First-principles data

Formula, Space group, Case, Theory, Remark, Result
Cs₂Li₃GaO₄, "Ibam, orthorhombic", "Ga(Li)[0] (site 1 of 2), cell size N_atoms = 40", evGW0@PBEsol, -, calculated widest band gap in the vicinity of the Fermi level 3.670 eV; calculated E_gap (HOMO-LUMO) 3.670 eV
Rh, "R-3m, rhombohedral", "(0001) surface, 19.6 Å thick film", r2SCAN, -, nearest-neighbor distance averaged over all atoms 2.660 Å; film thickness t from the outermost nuclear positions 17.40 Å; minimum nearest-neighbour distance 2.648 Å
RbKNaSb, "P-3m1, trigonal", "As(Sb), on 1 of 8 sublattice sites", AM05, doubtful: it includes the strain energy of another functional's geometry, substitutional energy 0.3 eV
NaMg₂AlS₄, "I-42m, tetragonal", -, r2SCAN, -, K_0 51 GPa